Simulation summary

Within RPBE//rev-vdW-DF2, HCO_ads → CO_ads + H_ads on silicon-terminated NiSi2(111) is found to have a forward barrier Ea,fwd, referenced to the adsorbed reactant of 0.68 eV.
CH3CH(CH3)NCHCNCH(CH3)CH3 loss from surface-bound Co(CH3CH(CH3)NCHCNCH(CH3)CH3), with both fragments remaining adsorbed, on Co/Si-terminated CoSi(100) was studied in optB88-vdW//rev-vdW-DF2 (remark: this method puts whole depositions too far uphill), where its reaction energy at infinite separation of the adsorbed species equals 0.55 eV.
Within HSE06 ΔSCF on r²SCAN+rVV10 geometries, an F atom (in F6Mo; bonded to Mo; one of 3 alike) of reacted MoF6 (turned into F6MoO (with O from the slab, on In and Zn)) on amorphous InGaZnO4 bearing 6.9 OH groups per square nanometer (areal coverage of 0.86 per square nanometer) (remark: not checked against measurements; one small patch, and a learned potential made the glass; the surface is metastable, as it has a lower form; other products may be lower; less sure, as electrons probably drifted into a level that the hole pulls down) is found to have a F 1s core-level shift (CLS) from the line of F bound to Mo in gas-phase MoF6 of -3.22 eV.
Within B2GP-PLYP-D3(BJ)//ωB97X-D3(BJ), gaseous RuCl3 (name: ruthenium trichloride) (remark: not checked against measurements) is found to have an ionisation energy (vertical) of 9.52 eV, an AIE of 9.30 eV, a vertical electron affinity of 2.94 eV, an electron affinity (adiabatic) of 3.66 eV and a vertical electron detachment energy of the anion of 4.19 eV.
The etch step (*Ge)(*GeH)2GeH + H2O(g) + NH3(g) → (*Ge)(*GeH)2Ge(OH) + H2(g) + NH3(g) (H2O replacing H, with NH3 as the proton's relay) on H/Ge(110) at a coverage of one H on every top-layer Ge atom (simulation box with 1.36 nm² in-plane area) was studied in HSE06-D3(BJ)//r²SCAN+rVV10 (remark: its k-points omit Γ, so the gap may be too wide), where its bottom of the slab's unoccupied states relative to vacuum at the end of the step, with any evolved gas removed equals -2.84 eV.
Within r²SCAN + spin-orbit coupling + a Boltzmann size-effect model, YMgCu4 (space group F-43m) (averaged over orientations, single crystal with fully diffuse surfaces) (remark: not checked against measurements; its bulk resistivity comes from a calculation that missed its lab check) is found to have an electrical resistivity at T = 295 K for a square cross-section interconnect line with 5 nm width of 40.2 uOhm cm, an electrical resistivity at T = 295 K for a square cross-section interconnect line with 10 nm width of 26.5 uOhm cm, an electrical resistivity at T = 295 K for a square cross-section interconnect line with 20 nm width of 19.6 uOhm cm and an electrical resistivity at T = 295 K for a square cross-section interconnect line with 50 nm width of 15.7 uOhm cm.
Within DD-r²SCAN + one-dimensional multiphonon theory with HSE06 coupling, Ru(Ga) in GaP (net spin moment: 2 μB for charge -1, 3 μB for charge -2) (remark: the spin is unsure; such values missed their lab check badly, and real capture can be far faster) is found to have a σn (direct multiphonon, 300 K, q = -1) of 7.7e-19 cm².
Within r²SCAN, thin melt-quenched SiO2 liner on CsCl-type RuAl(110) (layer areal density 39 atoms/nm², average of 2 samples, 101 Å² in-plane cell) (remark: not checked against measurements; a learned potential made the layer) is found to have a share of surface-reflected electrons that conserve k∥ of 0.47 and an electron band-switching probability on reflection of 0.44.
Within HSE06 on r²SCAN geometries, a Ga atom (bonded to 4 O; 3.59 Å from the defect) at interstitial H (charge -1; as H on metal; nearest metals In at 1.8 Å, Zn at 2.0 Å, In at 2.8 Å, Ga at 2.9 Å and Zn at 3.2 Å) in amorphous In-Ga-Zn oxide (In:Ga:Zn = 1:3:2) (remark: such values missed their lab check; a learned potential made the glass; usually not the lowest form at this charge) is found to have a C_Q(⁷¹Ga) of 9.9 MHz.
The reaction Al (adatom) + Ga (top layer) → Al (top layer) + Ga (adatom) (incorporation of an adatom) on clean GaN(11-20) (1.14 nm² cell) was studied in rev-vdW-DF2//r²SCAN+rVV10 (remark: not checked against measurements; includes a rearrangement of the surface), where its incorporation energy (negative if favorable) equals -1.73 eV.
Within r²SCAN + transition-state theory with a kT/h prefactor, an O vacancy near the interface of SiO2 on both polar faces of 4H-SiC (3.1 Å into the amorphous SiO2 from interface 1, the Si face, (0001), of 4H-SiC against SiO2, total charge 0, reaction: Si-Si + H2O → Si-OH + H-Si) (remark: one path at one site in one model; a route with other bond changes is lower; more than one step, with one saddle converged; not checked against measurements) is found to have a log10 of the zero-point-energy-corrected forward reaction frequency in Hz (s⁻¹) at 125 °C of -23.5, a log10 of the zero-point-energy-corrected forward reaction frequency in Hz (s⁻¹) at 400 °C of -8.4, a log10 of the ZPE-corrected reverse rate constant in s⁻¹ at 125 °C of -35.6 and a log10 of the ZPE-corrected reverse rate constant in s⁻¹ at 400 °C of -15.5.
Within LC-ωPBE-D3(BJ)/SMD//B3LYP-D4 with no outer waters, the aqueous conversion of [Hf(H3SiO4)(OH)3(H2O)2] (distorted octahedral, singlet, ligand bound by 1 O, protonated at O ×3) to [Hf(H3SiO4)(OH)3(H2O)3] (pentagonal bipyramidal, singlet, ligand bound by 1 O, protonated at O ×3) (balanced by liquid water; ligand, in any protonation state: silicate) (remark: not checked against measurements) is found to have a standard Gibbs energy difference (products − reactants) at 25 °C of 36.8 kJ/mol.
Within harmonic transition-state theory on optB88-vdW//rev-vdW-DF2, the process Mo(NH2)I(a) → Mo(HI)(NH)(a) on a β-Mo2N(001) slab terminated by Mo/N (remark: the same calculation in rev-vdW-DF2 missed its lab check on barriers; the program warned about an electronic state; a lower path, on which other bonds change too, may exist; the barrier may be too low, as DFT didn't follow the whole path) is found to have a log10 of the rate constant of the forward reaction in s⁻¹ at 200 °C of -20.2, a log10 of the rate constant of the forward reaction in s⁻¹ at 300 °C of -14.4 and a log10 of the rate constant of the forward reaction in s⁻¹ at 400 °C of -10.2.
Within r²SCAN, scandium-doped HfO2 in the polar Pca2_1 phase, Sc on 12.5% of cation sites with compensating V_O on 3.12% of O sites ((001) film, εxx = εyy = -2%, single SQS cell (Hf28Sc4O62)) (remark: not checked against measurements) is found to have a mean static dielectric constant at fixed strain of 20.6, a film k value (static, out-of-plane, fixed strain) of 23.5, an average high-frequency dielectric constant ε∞ of 4.66, an ε11^S (static, a = long axis) of 18.2, a static dielectric tensor component ε22 at constant strain of 20.2 and a low-frequency dielectric constant along [001], the polar axis, at constant strain of 23.5.
Cu on Ta's site in B-Ta2O5 (space group C2/c) was studied in HSE, where its nearest-neighbor Cu-O distance (charge state +1) equals 1.86 Å, its Cu displacement from the ideal lattice site, charge state +1 equals 0.49 Å, its nearest-neighbor Cu-O distance (charge state 0) equals 1.86 Å, its Cu displacement from the ideal lattice site, charge state 0 equals 0.45 Å, its nearest-neighbor Cu-O distance (charge state -2) equals 1.90 Å and its Cu displacement from the ideal lattice site, charge state -2 equals 0.13 Å.
A surface Mo atom (bonded to 10 Mo, and to Cl and Sn of the adsorbate; 0.1 Å above the adsorbate-free surface's top heavy atom; one of 3 alike) beside reacted SnCl4 (split into Sn (on Mo) and 4 × Cl (on Mo)) on clean Mo(110) (areal coverage of 0.89 per square nanometer) was studied in RPBE ΔSCF on r²SCAN+rVV10 geometries (remark: its lab check passed, but had no case like this; other products may be lower), where its Mo 3d5/2 binding energy (referenced to the Fermi level, calibrated to one measured line) equals 227.80 eV and its Mo 3d5/2 CLS relative to the substrate component equals -0.09 eV.
Within optB88-vdW//r²SCAN+rVV10, tetrakis(ethylmethylamido)hafnium adsorbed on a full inhibitor layer of trimethoxy(propyl)silane (bound by Si(nPr)(OMe)3 → SiC5H13O2* + CH2O* + ½ H2; 2.0 per nm²), less one molecule per cell, on clean W(110) (1.48 nm² of surface per supercell) (remark: not checked against measurements; the reference layer relaxed to a lower form) is found to have an energy of molecular adsorption, with negative values meaning bound of -1.59 eV.
Within RPBE ΔSCF on r²SCAN+rVV10 geometries, a surface Si atom (bonded to 4 Ni and Si, and to Cl of the adsorbate; 0.1 Å above the adsorbate-free surface's top heavy atom) beside reacted ClF3 (split into Cl (on Si) and 3 × F (on Si)) on clean NiSi(010) (Pnma setting, b the shortest axis) (areal coverage of 0.89 per square nanometer) (remark: its lab check passed, but had no case like this; the thin slab distorts; the surface is metastable, as it has a lower form; other products may be lower) is found to have a Si 2p3/2 binding energy (referenced to the Fermi level, calibrated to one measured line) of 99.82 eV and a Si 2p3/2 CLS relative to the substrate component of 0.14 eV.
a short-circuited Ru(0001)/Hf0.5Zr0.5O2(111)/Ru(0001) capacitor with a polar Pca2_1 film (6 cation planes thick, ordered alloy, hcp Ru strained to fit the film, abrupt single-domain model, polarization counted from cubic fluorite, with 1/2 F added for each outermost cation at its top interface, polarized away from the top interface, planes counted from the interface that the polarization points away from) was studied in r²SCAN+rVV10 (remark: not checked against measurements), where its plane-resolved DOS at E = EF in cation plane no. 1 equals 0.021 per eV per cation, its plane-resolved DOS at E = EF in cation plane no. 2 equals 0.0010 per eV per cation, its plane-resolved DOS at E = EF in cation plane no. 3 equals 6.4e-05 per eV per cation, its plane-resolved DOS at E = EF in cation plane no. 4 equals 0.00032 per eV per cation, its plane-resolved DOS at E = EF in cation plane no. 5 equals 0.0061 per eV per cation and its plane-resolved DOS at E = EF in cation plane no. 6 equals 0.13 per eV per cation.
Within LAK on r²SCAN geometries, an O atom (bonded to 4 In and 1 Zn at 1.97 to 2.55 Å) in amorphous In-Ga-Zn oxide (In:Ga:Zn = 5:1:6) (defect-free, quenched sample 1) (remark: such values missed their lab check; a learned potential made the glass) is found to have an oxygen-17 quadrupolar coupling C_Q of -1.64 MHz.
gaseous InHEt2⁺ (doublet, cation of: diethylhydridoindium) was studied in ωB97X-D3(BJ), where its lowest Hirshfeld spin population on one ethyl ligand equals 0.05 and its highest Hirshfeld spin population on one ethyl ligand equals 0.78.
ScHCl (space group R-3m) (at the r2SCAN equilibrium geometry) was studied in GGA-PBEsol (remark: without dispersion, so weakly bound layers or chains may lie too far apart), where its ballistic-limit conductance per cross-sectional area, current crossing the (0001) plane equals 0.00884 ×10¹⁵ S/m², its ballistic-limit conductance per cross-sectional area, current crossing the (10-10) plane equals 0.152 ×10¹⁵ S/m², its ballistic-limit conductance per cross-sectional area, current crossing the (11-20) plane equals 0.152 ×10¹⁵ S/m² and its ballistic-limit conductance per cross-sectional area, current crossing the (10-11) plane equals 0.151 ×10¹⁵ S/m².
oxygen atom transfer between Ni(PF3)3 and N2O to give NiO(PF3)3 and N2 in the gas phase was studied in ωB97M-V//ωB97X-D3(BJ) (ωB97X-V for some structures) (remark: this method missed its lab check on transition metals' reaction enthalpies; a species has a lower, rearranged form; a species is a high-lying triplet, not what would really form), where its heat of reaction ΔH at 298 K equals -43.2 kJ/mol, its reaction Gibbs free energy (T = 100 °C, p = 1 bar) equals -50.8 kJ/mol, its reaction Gibbs free energy (T = 200 °C, p = 1 bar) equals -52.5 kJ/mol, its reaction Gibbs free energy (T = 300 °C, p = 1 bar) equals -54.2 kJ/mol and its reaction Gibbs free energy (T = 400 °C, p = 1 bar) equals -56.0 kJ/mol.
The reaction Si-H* + Ru(C6H6)(chd) → Si-Ru(C6H6)(chd·H)* (Ru(C6H6)(chd) = (benzene)(1,3-cyclohexadiene)ruthenium) on Si(100) (2×1) reconstructed surface with every dimer atom capped by one H (1.18 nm² of surface per supercell) was studied in HSE06-D3(BJ)//r²SCAN+rVV10 (remark: r2SCAN+rVV10 missed its lab check on barriers; a lower path may exist), where its barrier height measured from the adsorbed state equals 1.34 eV and its ETS relative to the separated reactants equals 0.63 eV.